InP(110) surface carrying 1.4 adsorbed iodine atoms per nm², with no adsorbates beforehand, reaction HI(g) → I(surface) + 1/2 H2(g), surface unit cell of 1.47 nm² by HSE06//r²SCAN+rVV10 (remark: r2SCAN+rVV10 missed its lab check on metals) → mean energy of reaction for building up this coverage from zero -0.85 eV
clean W(110), surface W atom (bonded to 10 W, and to O of the adsorbate; 0.1 Å above the adsorbate-free surface's top heavy atom; one of 3 alike) beside intact adsorbed CF3COOH, coverage 0.88 × 10¹⁴ cm⁻² by r²SCAN on r²SCAN+rVV10 geometries → Bader atomic charge q(W) in the electronic ground state 0.23 e, Bader charge of W with the core hole (hole charge included) -0.33 e
clean Cu(111), C atom (bonded to 2 H, N and C; one of 2 alike) of intact adsorbed ethylenediamine, coverage 1.14 × 10¹⁴ cm⁻² by r²SCAN ΔSCF on r²SCAN+rVV10 geometries (remark: not checked against measurements; the hole is probably overscreened in this small cell) → core-level C 1s binding-energy shift (relative to C bonded to 2 H, N and C in gaseous ethylenediamine, after adding the adsorbate-free surface's work function) 0.29 eV
(0001) face of beta-Si3N4 bearing 6.0 NH2 and 6.0 NH species per square nanometre, B atom (in BClH3N2; bonded to N and Cl, and to N of the surface) of the adsorbed product of the step N-BCl2* + N2H4 → N-BCl(NHNH2)* + HCl (earlier: BCl3 binds at N-H and loses Cl as HCl), coverage 0.67 × 10¹⁴ cm⁻² by r²SCAN+rVV10 (remark: the product may have lower forms) → B–N bond length 1.41 Å, B–Cl bond length 1.81 Å, d(B–N_surf) 1.41 Å, perpendicular height above the outermost heavy atom of the adsorbate-free substrate 1.4 Å
4H-SiC(11-20)/SiO2 interface structure, Si atom (bonded to 4 O at 1.62 to 1.86 Å; 2.3 Å from the defect's centre; 1.9 Å into the amorphous SiO2 from the interface) at an O vacancy (charge +2; 2.0 Å into the amorphous SiO2 from the interface) in a stack by HSE (remark: one small model of the interface; atoms move off their sites) → ground-state Si partial charge from intrinsic atomic orbitals 1.79 e
gallium arsenide (GaAs), complex formed by Si substituting for As and Sn substituting for Ga, charge 0, C3v symmetry, local vibrational mode: the 2nd highest of 2, mainly a stretch of Sn-Si by r²SCAN → harmonic vibrational frequency 367 cm^-1, vibrational wavenumber in the harmonic approximation using a cell with 64 sites and a single k point 372 cm^-1, harmonic frequency with the defect's ²⁸Si replaced by ³⁰Si 357 cm^-1
a free-standing (211) film of 5 cation layers cut from antipolar orthorhombic (Pbca) HfO2, indexed on a 10.0 × 5.2 × 5.0 Å cell, with 4 × (O replaced by NH) on each face per 89 Å² cell by one-shot HSE06 on r²SCAN+rVV10 orbitals and geometries (remark: not checked against measurements; sensitive to the arrangement of H; the k-mesh can miss a band edge) → bulk-referenced electron affinity (average of the two surfaces) 1.30 eV
the reaction HCl* → Cl* + H* on Mo(321) precovered with 7.2 Cl per nm², 1.11 nm² cell by harmonic transition-state theory on rev-vdW-DF2 (remark: this method missed its lab check on clean surfaces' barriers; the saddle has no imaginary mode on a rigid slab; the saddle is mainly another motion than the bond's breaking) → log10(k1/s⁻¹), forward step, T = 200 °C 12.3, log10(k1/s⁻¹), forward step, T = 300 °C 12.2, log10(k1/s⁻¹), forward step, T = 400 °C 12.1, log10 of the reverse rate constant in s⁻¹ at 300 °C, per site at unit coverages -3.8
rhombohedral BaTiO3 [R3m], interstitial Mo, in the growth that favours it most, with chemical potentials relative to the elements of 0 eV for Mo by r²SCAN with HSE06 band edges (remark: a lower state may be missing; an unsure finite-size correction; the guest may have taken a host atom's site; not checked against measurements) → formation energy (charge +6, Fermi level at VBM) -9.44 eV, formation energy (charge +5, Fermi level at VBM) -7.34 eV, formation energy (charge +4, Fermi level at VBM) -5.00 eV, ΔHf (EF = E_VBM + Eg/2) 2.44 eV
gaseous ZrF(NH2), name: amidofluorozirconium by binary-encounter-Bethe (BEB) theory on G0W0 levels//ωB97X-D3(BJ) (remark: not checked against measurements; a ground state's spin is unsure) → maximum of the total ionization cross section σ_ion(E) for electron collisions 9.81 Å², peak position of the electron-impact ionization cross section 72 eV
tungsten substituted for nickel at the (101) twin boundary in MnP-structured NiSi, solute at its minimum-energy site, area per solute 1.01 nm² by r²SCAN → nearest Si neighbor distance of the W solute 2.49 Å, nearest Ni neighbor distance of the W solute 2.61 Å, q_Bader of the W solute 0.27 e, volume of the Voronoi polyhedron around the W solute 13.8 Å³
gallium phosphide (GaP), interstitial Au, most stable configuration on the diffusion path by HSE (remark: a rival form or path lies close; not checked against measurements) → relaxation volume at charge -1, Fermi level at the top of the valence band 23.1 Å³, relaxation volume at charge -1, Fermi level at the bottom of the conduction band 26.3 Å³
gold (Au) [Fm-3m], interstitial Cl, a further low-energy defect structure, 6 Au adjacent to the Cl atom, which lies 2.06 Å from the closest ideal Au site by r²SCAN → Cl vibrational energy ħω (lowest of three modes, frozen host lattice) 26 meV, energy quantum of the second-highest of the three localised chlorine vibrations with the host held fixed 26 meV, ħω_max of the three Cl modes (fixed host) 26 meV
amorphous-phase InGaZnO4, Ga atom (bonded to 4 O; 2.78 Å from the defect) at an O vacancy holding one H (charge -1; as H on metal; the missing O was bonded to 2 In and 1 Zn; nearest metals In at 1.8 Å, In at 1.9 Å, Zn at 2.2 Å, Ga at 2.8 Å and Ga at 3.0 Å) by HSE06 on r²SCAN geometries (remark: such values missed their lab check; a learned potential made the glass; the structure isn't a minimum in HSE06; it may ionize in a larger cell; metals trap two of the electrons, and in HSE06 such forms are almost never as stable as charge +1) → C_Q (e²qQ/h) of ⁷¹Ga -9.2 MHz
aluminum nitride (AlN), Fe substituting for Al, charge +1, spin 2, about C3v symmetry, nucleus: N with 1 Fe at 1.89 Å and 3 Al at 1.95 Å, 1.89 Å from the atom with the most spin by HSE → ¹⁴N isotropic hyperfine coupling constant 0.37 MHz, ¹⁴N anisotropic hyperfine constant b (A∥ = a + 2b) -3.72 MHz, e²Qq/h (¹⁴N) 4.07 MHz, EFG asymmetry parameter η 0.00, atomic spin population (Voronoi partitioning) -0.190 electrons, s-projected spin magnetization within the atom's PAW sphere -0.003 electrons
the reaction Al(CH3CH(CH2)CH3)(Cp)* → Al(CH3CH(CH2)CH3)* + (Cp)* on Al-terminated Ni2Al3(10-11) by harmonic transition-state theory on optB88-vdW//rev-vdW-DF2 (remark: the same calculation in rev-vdW-DF2 missed its lab check on barriers; no saddle, as the path falls straight to the products) → log10(k1/s⁻¹), forward step, T = 200 °C 11.3, log10(k1/s⁻¹), forward step, T = 300 °C 11.7, log10(k1/s⁻¹), forward step, T = 400 °C 12.0, log10 of the reverse rate constant in s⁻¹ at 300 °C, per site at unit coverages 3.4
hexagonal La2O3 [P-3m1], N on O's site next to Sr on La's site, charge +3, at a 4-fold site of O, C1 but nearly Cs symmetry, local vibrational mode: the 2nd highest of 3, an asymmetric O-N-O stretch by r²SCAN (remark: its lab check passed, but had no case like this) → change in harmonic vibrational frequency on ¹⁵N labelling of the ¹⁴N atom of the defect -18.7 cm^-1
theta-Al2O3 [C2/m], Hf on Al's site next to Si on Al's site, charge +1, spin 1/2, on the Al site with 4 O at a mean 1.77 Å and the Al site with 6 O at a mean 1.93 Å, about Cs symmetry, nucleus: Al with 6 O at 1.84 to 2.01 Å, 4.38 Å from the atom with the most spin by PBEsol on HSE06 geometries (remark: this charge is never the stable one; the isotropic part lacks core polarization) → a_iso(²⁷Al) 46.9 MHz, ²⁷Al anisotropic hyperfine constant b (A∥ = a + 2b) 1.44 MHz
titanium disilicide (TiSi2) [Cmcm], C49 (a < c < b), tension along [010] with the remaining stresses relaxed by RPBE → σ_true (tension, ε = 15%) 16.0 GPa, σ_true (tension, ε = 17.5%) 17.6 GPa, σ_true (tension, ε = 20%) 19.0 GPa, σ_true (tension, ε = 22.5%) 20.0 GPa, σ_true (tension, ε = 23.6%) 20.0 GPa, σ_true (tension, ε = 25%) 19.9 GPa
La,F-codoped polar orthorhombic ZrO2 (Pca2₁) with La on 6.25% of cation sites and F on 3.12% of anion sites, unstressed, one Zr30La2O62F2 SQS, uniform polarization inversion, polar → tetragonal → reversed polar by GGA-PBEsol (remark: not checked against measurements) → transition-state energy for polarization switching, relative to the initial polar state 35.8 meV per formula unit, energy of the switched state relative to the initial state, with the dopant sites unchanged 12.0 meV per formula unit, half of the polarisation reversal 2P_s along the c-axis 48.2 μC/cm²
WSi2 [I4/mmm], Cl trapped at a vacancy of W, Cl next to 5 Si by r²SCAN (remark: not checked against measurements) → vacancy trapping energy of interstitial chlorine neglecting zero-point energy (positive when trapping is favorable) 6.07 eV, binding energy Eb between the vacancy and the Cl interstitial (zero-point vibrations included, positive if binding is favourable) 6.09 eV
trinickel aluminide (Ni3Al) [Pm-3m], L12-ordered, fully relaxed [100] tensile test by GGA-PBEsol (remark: past the first instability in PBEsol) → transverse strain ε⊥ orthogonal to [010] and the load under an applied tensile strain of 12.5% -3.6 %, transverse strain ε⊥ orthogonal to [010] and the load under an applied tensile strain of 15% -4.0 %, transverse strain ε⊥ orthogonal to [010] and the load under an applied tensile strain of 17.5% -4.4 %, transverse strain ε⊥ orthogonal to [010] and the load under an applied tensile strain of 20% -4.7 %, transverse strain ε⊥ orthogonal to [010] and the load under an applied tensile strain of 22.5% -5.1 %, transverse strain ε⊥ orthogonal to [010] and the load under an applied tensile strain of 25% -5.3 %
a 5-atom Nb cluster on monolayer MoSe2, unreacted with the surface by GGA-PBEsol (remark: the same calculation in r2SCAN+rVV10 missed its lab check; the program warned about an electronic state; the flat form isn't level) → energy difference between heaped or upright and flat-lying structures (former minus latter) -1.64 eV
AuAl2 [Fm-3m], Ru on Au's site by r²SCAN (remark: not checked against measurements) → heat of solution of ruthenium (references: bulk Ru and bulk Au) 0.33 eV